Q: What does HSE06 hybrid DFT give for Sr4Mg4GaSn3 (Pm)?
A: The calculated band gap is 0.00 eV.

Task: estimate the DFT-LDA result for the (010) surface of Ba3MgGe2 (Ibam) (23.0 Å film) (remark: doubtful: the gap is so narrow that the bands may be crossed or inverted).
Answer: calculated band gap 0.06 eV

Q: What does HSE06 hybrid DFT give for the YB<sub>2</sub>C (0 1 0) surface (Pbam, #55) (film 10.2 angstroms in thickness)?
A: The calculated band gap is 0.00 eV.

Q: What does r2SCAN meta-GGA give for the CuAg<sub>3</sub> (11-20) surface (P-6m2, #187) (film 4.2 angstroms in thickness)?
A: The calculated band gap is 0.00 eV.

Q: What does HSE06 hybrid DFT give for MnRbSe<sub>2</sub> (I-4m2, #119)?
A: The calculated band gap is 0.00 eV.

Q: What does HSEsol give for HgCdS<sub>2</sub> (R-3m, #166)?
A: The calculated band gap is 1.54 eV.

Task: estimate the HSE06 hybrid DFT result for Ru2CoNiGe4 (Cm).
Answer: calculated band gap 0.00 eV

Task: estimate the HSE06 hybrid DFT result for the AgBa<sub>2</sub>SbO<sub>6</sub> (1 0 0) surface (I4/m, #87) (film 11.2 angstroms in thickness).
Answer: calculated band gap 1.60 eV

Task: estimate the HSE06 hybrid DFT result for the SnCdCl<sub>6</sub> (10-10) surface (R-3, #148) (film 9.0 angstroms in thickness).
Answer: calculated band gap 2.80 eV

Q: What does HSE06 hybrid DFT give for a (100)-cut slab of InScSr (ca. 7 Å thick, in the ordered crystal's own setting)?
A: The calculated band gap is 0.00 eV.

Task: estimate the HSE06 hybrid DFT result for a (101)-cut slab of Cu<sub>2</sub>Pd<sub>3</sub>V (thickness ≈ 13 Å, indexed as {301} in the underlying tetragonal cell, Au substituted for the outermost Cu).
Answer: calculated band gap 0.00 eV

Q: What does DFT-LDA give for CaPtAs (P-6m2)?
A: The calculated band gap is 0.00 eV.
Experimentally, CaPtAs (I41md) has a band gap of 0 eV (a metal, no gap).

Q: What does PBEsol+DMFT give for a (10-10)-cut slab of NbTa<sub>2</sub> (thickness ≈ 12 Å, indexed as {211} in the underlying cubic cell)?
A: The calculated band gap is 0.00 eV.

Q: What does HSE06 hybrid DFT give for the (11-20) surface of NaAg2TlSe2 (P-3m1) (8.9 Å film)?
A: The calculated band gap is 1.50 eV.

Task: estimate the HSE06 hybrid DFT result for the MnSc<sub>6</sub>As<sub>2</sub> (10-10) surface (P-62m, #189) (film 12.5 angstroms in thickness).
Answer: calculated band gap 0.00 eV

Task: estimate the HSE12s result for the (1 0 0) face of nickel tantalate (NiTa<sub>2</sub>O<sub>6</sub>) (P4<sub>2</sub>/mnm, #136) (film 9.5 angstroms in thickness) (remark: doubtful: the k-points may have missed a band edge, or a crossing of bands).
Answer: calculated band gap 4.67 eV

Task: estimate the DFT (PBEsol) result for the AuFeSb<sub>4</sub> (0 1 0) surface (P2<sub>1</sub>/c, #14) (film 6.4 angstroms in thickness).
Answer: calculated band gap 0.00 eV

Task: estimate the vdW-DF2 result for Y4Pt6ZnPdCd4 (Cm).
Answer: calculated band gap 0.00 eV

Task: estimate the HSE06 hybrid DFT result for the Ni<sub>3</sub>CoFe (0 0 1) surface (Cmcm, #63) (film 3.5 angstroms in thickness).
Answer: calculated band gap 0.00 eV

Q: What does HISS give for the NiIr<sub>2</sub> (0 0 1) surface (Pnma, #62) (film 11.8 angstroms in thickness)?
A: The calculated band gap is 0.00 eV.

Q: What does HSE06+D3(BJ) give for Cd<sub>2</sub>Ba<sub>2</sub>P<sub>2</sub>BrCl (Pm, #6)?
A: The calculated band gap is 2.01 eV.

Q: What does HSE06 hybrid DFT give for a (0001)-cut slab of elemental lithium (Li) (~15 Å thick, outermost Li replaced by Mg)?
A: The calculated band gap is 0.00 eV.

Task: estimate the HSE06 hybrid DFT result for CuAgF<sub>6</sub> (R-3, #148).
Answer: calculated band gap 2.40 eV

Q: What does HSE06+D3(BJ) give for SbAs5S3Se6 (Cm)?
A: The calculated band gap is 0.85 eV.

Q: What does r2SCAN meta-GGA give for the AgZr<sub>5</sub> (1 0 1) surface (P4/mmm, #123) (film 6.1 angstroms in thickness)?
A: The calculated band gap is 0.00 eV.

Task: estimate the DFT (PBEsol) result for Ni<sub>2</sub>Ir<sub>8</sub>V (C2/m, #12).
Answer: calculated band gap 0.00 eV

Q: What does HSE06 hybrid DFT give for the Zn<sub>3</sub>Ni<sub>2</sub>IrZr<sub>3</sub> (10-10) surface (P-62m, #189) (film 6.1 angstroms in thickness)?
A: The calculated band gap is 0.00 eV.

Q: What does HISS give for the (100) surface of Cu3Ge (I4/mmm) (3.7 Å film)?
A: The calculated band gap is 0.00 eV.

Q: What does HSE06 hybrid DFT give for the Ni<sub>5</sub>Co (1 1 0) surface (P4/mmm, #123) (film 6.9 angstroms in thickness)?
A: The calculated band gap is 0.00 eV.

Task: estimate the PBE0 result for GaAl<sub>3</sub>Sb<sub>4</sub> (P-43m, #215).
Answer: calculated band gap 1.75 eV

Task: estimate the HSE06 hybrid DFT result for Y<sub>3</sub>Ca<sub>3</sub>P<sub>3</sub>Te<sub>2</sub>S (Cm, #8).
Answer: calculated band gap 1.22 eV

Q: What does HSE06 hybrid DFT give for the AlGaPtSc (0 1 0) surface (Cmc2<sub>1</sub>, #36) (film 9.7 angstroms in thickness)?
A: The calculated band gap is 0.00 eV.